Calculated properties

non-crystalline RuO2 skin on Ru(0001) carrying 3.8 OH groups per nm² (native oxide of ruthenium, modelled), reaction O-[C3H9Si]* + HfCl4 → O-HfCl3* + [C3H9Si]Cl at a full inhibitor layer of (dimethylamino)trimethylsilane (bound by SiMe3(NMe2) + H* → SiC3H9* + C2H7N; 2.5 per nm²), cell footprint 1.57 nm² / optB88-vdW//r²SCAN+rVV10 (remark: not checked against measurements; its electronic state is in doubt; one patch of a glass that a learned potential made) / ETS relative to the separated reactants 2.05 eV / activation energy Ea referenced to the adsorbed state 2.59 eV / reaction energy from the separated reactants to the adsorbed products -0.39 eV / net reaction energy with reactants and products at infinite separation -0.36 eV
HF-induced splitting of Si(OSiH3)F2-OSiH3 (SiO2 model cluster) at its Si–O bond under aqueous conditions, 1 further explicit water, etchant at 1 mol/L, associative path / ωB97M-V/SMD//B3LYP-D4 (remark: this method missed its lab check) / electronic energy of the post-reaction complex with respect to the separated reactants -21.7 kJ/mol
reaction Ti(cyclo[CCHCHCHCH])(CH3)2(Cp)* → Ti(CH3)2(Cp)* + cyclo[CCHCHCHCH]* on Si-terminated C54-TiSi2(111) / rev-vdW-DF2 (remark: this method puts whole depositions too far uphill; the surface itself rearranges) / ΔE_rxn (species adsorbed separately) 0.24 eV
an adlayer of BH on Mo(110), 1.12 nm² cell / r²SCAN+rVV10//rev-vdW-DF2 (remark: lies above a mixture of thinner and denser layers in rev-vdW-DF2) / average formation energy per adsorbate with respect to BH3 and H2 gases, 2.7 adsorbates/nm² -2.03 eV / average formation energy per adsorbate with respect to BH3 and H2 gases, 15.2 adsorbates/nm² -1.89 eV